DFT results

1. amorphous Ga2O3 (a-Ga2O3), O atom (of a hydroxyl; neighbours Ga at 1.96 Å (which has 5 O), Ga at 2.05 Å (6 O), Ga at 2.14 Å (5 O); H at 0.992 Å; 0.99 Å from the defect) at interstitial H (charge +1; as a hydroxyl; nearest metals Ga at 2.4 Å, Ga at 2.4 Å, Ga at 2.5 Å, Ga at 2.5 Å and Ga at 2.6 Å), 1 eV line broadening, absolute energy scale set by the measured peak of ZnO: LAK with a full core hole on r²SCAN geometries (remark: not checked against measurements; a learned potential made the glass) oxygen K-edge photoabsorption cross section at peak 1 of 3 1.33 Mb, X-ray absorption cross-section σ at the 2nd of 3 O K-edge peaks 1.07 Mb, σ_peak (O K-edge XAS, peak 3 of 3) 0.53 Mb
2. 4H-SiC (P63mc), vanadium (V, which isn't a vacancy) on Si's site next to a vacancy of C, on the hexagonal site of C and the hexagonal site of Si, net spin 1 μB at charge 0 and 0 μB at charge -1: HISS (remark: the spin is unsure; the carrier changes its orbital on the way; from an extrapolated curve; such barriers missed their lab check, and real ones can be far lower) hole capture barrier Eb (classical, CCD, initial charge state q = -1) 1.15 eV